Calculated properties

HISS run on (11-20)-oriented trigonal Sn₂GeSe₃ surface in P3m1, d_slab = 4.1 Å finished: E_vac − E_CBM = 3.61 eV
DFT-HSE06 run on triclinic ordered CdBe₂Se₂.₅S₀.₅ in P1 finished: density ρ = 4.809 g/cm^3, average nearest-neighbor distance ⟨dNN⟩ = 2.258 Å, a = 6.519 Å, length of lattice vector b = 6.632 Å, c-axis lattice parameter = 6.657 Å, mean interatomic distance between sulfur and its 2 nearest neighbouring atoms = 2.143 Å
DFT-r2SCAN run on Ti2RuZn in P4/mmm, neutral H interstitial, 32-atom cell finished: DOS within ~0.4 eV of EF = 0.494 states/eV per atom
DFT-r2SCAN run on (010)-oriented monoclinic AgInSTe surface in Cc, d_slab = 4.3 Å finished: E_vac − E_CBM = 3.73 eV
DFT-HSE06 run on Hf5Si3 in P63/mcm, V substituting for Si, 1 in 12 finished: DOS within ~0.4 eV of EF = 0.416 states/eV per atom
DFT (LDA) run on TiMoSn in I4/mmm (remark: doubtful: it includes the strain energy of another functional's geometry) finished: E_form = -0.17 eV atom⁻¹
DFT-HSE06 run on orthorhombic ordered InP₀.₅As₀.₅ in Pmc2₁, Ga_In defect (site 2 of 2), substituted fraction x = 1/16 finished: computed largest gap near EF = 0.940 eV, computed occupied-unoccupied gap = 0.940 eV
DFT-r2SCAN run on (11-20)-oriented rhombohedral HfZr₂NbN₄ surface in R-3m, d_slab = 6.4 Å finished: computed band gap Eg = 0.00 eV
CHGNet 0.3.0 (machine-learned potential) run on (100)-oriented tetragonal BaAg₂GaSn surface in P4/nmm, d_slab = 9.5 Å finished: surface energy = 0.28 J m⁻²
DFT-r2SCAN run on monoclinic Ta₉Zn₂Pd₂₅ in Cm, two solute atoms near each other finished: shortest Zn···Zn pair distance d_min = 2.811 Å
BLYP run on (010)-oriented orthorhombic Mg₂ZnSi surface in Amm2, d_slab = 7.8 Å finished: vacuum work function = 3.71 eV
DFT-PBEsol run on hexagonal ordered V₂Ge₀.₅Si₀.₅N in P-6m2 finished: DOS within ~0.4 eV of EF = 0.762 states/eV per atom
DFT-r2SCAN run on orthorhombic Na₄Ag₂SbBi in Amm2 finished: a = 5.766 Å, length of lattice vector b = 9.313 Å, c-axis lattice parameter = 7.987 Å
DFT-r2SCAN run on monoclinic ordered MoP₁.₅As₀.₅ in Cm, neutral As_P defect (next to 1 As and 4 Mo), 36-atom host supercell finished: DOS within ~0.4 eV of EF = 0.173 states/eV per atom
DFT-PBEsol run on MgRh2NiC in P4/mmm, neutral Mg vacancy, 30-atom cell, from the pure elements finished: ΔEf = 3.49 eV
r2SCAN+rVV10 run on SiC in Amm2 finished: computed minimum direct band gap = 0.492 eV [lab value: SiC (3C, F-43m): smallest direct gap = 6.0 eV (298 K)]